Calculated properties

Within r2SCAN meta-GGA, S substituting for Se (site 1 of 2) in a sheet of ReSeTe (1 in 12) is found to have a substitutional energy of -0.4 eV.
The (100) surface of Ag2Cu5 [I4/mmm] (4.1 Å film) was studied in HSE06 hybrid DFT, where its calculated energy gap equals 0.0 eV.
Within DD-RSH-CAM, a Br atom occupying a P lattice site in chalcopyrite CdGeP2 [I-42d, no. 122] (1 in 16) is found to have a calculated width of the largest electronic gap close to EF of 0.902 eV and a calculated energy separation between the highest filled and lowest empty states of 0.902 eV. In experiments on undoped CdGeP2 (chalcopyrite, I-42d), the band gap is 1.72 eV (298 K, direct).
RhPt2B [Pmmn, no. 59] was studied in SevenNet-l3i5 (machine-learned potential) (remark: without LO-TO splitting), where its ω_max(Γ) equals 534 1/cm.
Within DFT-LDA, a Se atom occupying a Cl lattice site (next to 6 Cs) in Cs3Ag2Cl3Br2 [Fmmm, no. 69] (1 in 9) (remark: doubtful: it includes the strain energy of another functional's geometry) is found to have a substitutional energy of 3.6 eV.
Mg3V2O8 [R-3m] was studied in HSE06 hybrid DFT, where its formation enthalpy equals -2.6 eV/atom.
Ti24Al8C15P [P3m1, no. 156] was studied in OFR2, where its average DOS within approximately ±0.4 eV of the Fermi level equals 0.330 states/eV per atom.
Within HISS, Y3Ag8 [C2/m, no. 12] is found to have an average DOS within approximately ±0.4 eV of the Fermi level of 0.370 states/eV per atom.
A neutral O interstitial in Hf4SeS [P-6m2] (24-atom cell) was studied in HSEsol, where its average DOS within approximately ±0.4 eV of the Fermi level equals 0.350 states/eV per atom.
Within HSE06 hybrid DFT, the (100) face of ordered Cs0.5Li0.5Cl [P4/nmm, no. 129] (12.1 Å film) is found to have an average nearest-neighbor distance of 2.638 Å, a film thickness measured between the outermost atomic centers of 9.924 Å and a shortest interatomic distance of 2.274 Å.
A sheet of CaBiBS4 [C2/m] (1 layer) was studied in r2SCAN+D3(BJ) (remark: doubtful), where its directionally averaged hole effective mass (harmonic mean) equals 0.595 mₑ.
Within PBEsol+DMFT, Pd5Cu2Sb [Fmmm] is found to have a largest local d moment surviving at long times in the paramagnet of 0.023 μ_B and a max. instantaneous d moment of 0.637 μ_B.
Within BLYP+D3, the (100) surface of HgZnSe2 [Pna21] (14.3 Å film) is found to have an E_vac − E_CBM of 4.4 eV.
Within r2SCAN+rVV10, the (11-20) face of CoOsF6 [R-3, no. 148] (13.0 Å film) is found to have a net magnetization of 0.7 μB per atom.
A neutral F interstitial in RuAgBi2O6 [R3] (30-atom cell) was studied in r2SCAN+D3(BJ), where its total spin magnetic moment of the cell equals 8 μ_B and its maximum local spin moment equals 1.603 μ_B.
Within PBE0-1/3, Li substituting for Bi in MgBi2O6 [P42/mnm] (1 in 8) is found to have a total spin magnetic moment of the cell of 4 μ_B and a maximum local spin moment of 0.882 μ_B.